Simulation summary

Task: estimate the r2SCAN+rVV10 with HSE06 band edges result for Au-site Dy in cubic Au₃NbTe₄ (gold niobium telluride) [P4̄3m].
Answer: free-to-bound emission linewidth at 300 K (hole capture in charge state 0) 0.20 eV

Task: estimate the r2SCAN with HSE06 band edges result for F on O's site in columbite-type MgV2O6 [Pbcn] (site 8d at 0.1 0.4 0.05) (remark: further charges may be stable).
Answer: free-to-bound emission linewidth at 300 K (hole capture in charge state 0) 0.59 eV

Task: estimate the r2SCAN meta-GGA result for a F–Ti defect pair (F(O)–Ti(Hf)) in hafnon (HfO4Si) (remark: the host may rearrange around F_O(-1)).
Answer: complex binding energy (F(O)′ + Ti(Hf)′′ -> (F(O)–Ti(Hf))′′′, energy released on pairing) -0.82 eV

Q: What does HSE06 hybrid DFT give for a Li–Mg defect pair (Li(Zn)–Mg(Zn)) in wurtzite OZn [No. 186] (remark: Li_Zn probably holds its hole too weakly here)?
A: The complex binding energy (Fermi level in the middle of the gap, energy released on pairing) is -0.01 eV and the complex binding energy (Fermi level at the conduction band minimum, energy released on pairing) is -0.01 eV.

Task: estimate the r2SCAN meta-GGA result for the (100) surface plane of tetragonal CoGa2Mn [No. 123] (MnCo-terminated, with 2 Ga beneath).
Answer: workfunction 4.0 eV

Q: What does r2SCAN with HSE06 band edges give for the Tb vacancy (V(Tb)) in tetragonal Bi2BrO4Tb [No. 123] (remark: further charges may be stable; 4f levels left out)?
A: The E(+/2−) - E_VBM is 0.60 eV, the E_CBM - E(+/2−) is 1.67 eV, the E(2−/3−) - E_VBM is 0.94 eV and the E_CBM - E(2−/3−) is 1.34 eV.

Q: What does r2SCAN meta-GGA give for the (11-1) surface plane of monoclinic AsGe2P3Zn2 [No. 5] (ZnGeAsP-terminated, with ZnGeP2 beneath, from the bulk band edges)?
A: The CBM depth below vacuum is 3.9 eV.

Task: estimate the r2SCAN+rVV10 result for monoclinic HfTe4Ti [No. 10].
Answer: repeat distance per layer in the bulk 6.68 Å and closest atomic contact between neighboring layers 3.91 Å